First-principles data

When rhombohedral Ga3AlPAs3 (space group R3m) (under biaxial strain of +2% in the (0001) plane) is calculated with PET-MAD-S 1.6+D3(BJ) (machine-learned potential), the average volume per atom is 22.5 Å³/atom. When rhombohedral Cd3ZnS3Se (space group R3m) (under biaxial strain of +1.6% in the (10-10) plane) is calculated with PET-OMat-S+D3(BJ) (machine-learned potential), the average volume per atom is 24.8 Å³/atom.